Formula  Case  Theory  Remark  Result
InGaZnO4 in a low-density amorphous state at 5.24 g/cm³  O atom (bonded to 2 In and 2 Zn at 1.94 to 2.41 Å), non-defective cell, melt-quench realization 4  LAK on r2SCAN geometries  such values missed their lab check; a learned potential made the glass  ¹⁷O QCC (C_Q) 2.43 MHz
amorphous In-Ga-Zn oxide (In:Ga:Zn = 2:3:1)  O atom (bonded to 2 In and 1 Ga; 3.97 Å from the defect) at interstitial H (charge -1; as a hydroxyl; nearest metals Zn at 2.5 Å, Ga at 2.6 Å, In at 2.8 Å, In at 2.9 Å and In at 3.0 Å)  r²SCAN  such values missed their lab check; a learned potential made the glass; metals trap two of the electrons, and in HSE06 such forms are almost never as stable as charge +1; includes a lasting rearrangement of the glass; the sign means little, as η is near 1  ¹⁷O QCC (C_Q) -3.73 MHz; ηQ 0.91
amorphous In-Ga-Zn oxide (In:Ga:Zn = 2:2:1)  O atom (bonded to 3 In and 1 Zn; 3.14 Å from the defect) at interstitial H (charge -1; as a hydroxyl; nearest metals Zn at 2.4 Å, Ga at 2.5 Å, In at 2.5 Å, In at 3.0 Å and Ga at 3.2 Å)  HSE06 on r2SCAN geometries  such values missed their lab check; a learned potential made the glass; it may ionize in a larger cell; metals trap two of the electrons, and in HSE06 such forms are almost never as stable as charge +1  ¹⁷O QCC (C_Q) 1.31 MHz
amorphous InZnO_x (In/Zn = 2/1)  O atom (bonded to 3 In at 2.06 to 2.11 Å), non-defective cell, melt-quench realization 1  HSE06 on r2SCAN geometries  such values missed their lab check; a learned potential made the glass; the sign means little, as η is near 1  ¹⁷O QCC (C_Q) -4.48 MHz
amorphous In-Ga-Zn oxide (In:Ga:Zn = 1:3:6)  O atom (bonded to 4 Zn; 2.63 Å from the defect) at interstitial H (charge -1; as H on metal; nearest metals Ga at 1.6 Å, Zn at 2.0 Å, Zn at 2.1 Å, Zn at 3.2 Å and Zn at 3.3 Å)  HSE06 on r2SCAN geometries  such values missed their lab check; a learned potential made the glass; usually not the lowest form at this charge  ¹⁷O QCC (C_Q) 1.17 MHz
amorphous InZnO_x (In/Zn = 1/5)  O atom (bonded to 1 In and 3 Zn; 3.33 Å from the defect) at an O vacancy (charge 0; the missing O was bonded to 4 Zn; nearest metals Zn at 1.4 Å, Zn at 1.7 Å, Zn at 2.1 Å, Zn at 2.5 Å and Zn at 3.6 Å)  LAK on r2SCAN geometries  such values missed their lab check; a learned potential made the glass  ¹⁷O QCC (C_Q) 1.70 MHz
amorphous In-Ga-Zn oxide (In:Ga:Zn = 1:1:4)  O atom (bonded to 4 Zn; 2.94 Å from the defect) at interstitial H (charge -1; as a hydroxyl; nearest metals Ga at 2.4 Å, Zn at 2.5 Å, Zn at 2.6 Å, Ga at 2.8 Å and Ga at 3.0 Å)  HSE06 on r2SCAN geometries  such values missed their lab check; a learned potential made the glass; it may ionize in a larger cell; metals trap two of the electrons, and in HSE06 such forms are almost never as stable as charge +1  ¹⁷O QCC (C_Q) -2.63 MHz
a-In–Ga–Zn–O with cation ratio In:Ga:Zn = 5:1:3  O atom (bonded to 2 In and 2 Zn at 1.95 to 2.20 Å), non-defective cell, melt-quench realization 4  r²SCAN  such values missed their lab check; a learned potential made the glass  ¹⁷O QCC (C_Q) -1.80 MHz; ηQ 0.87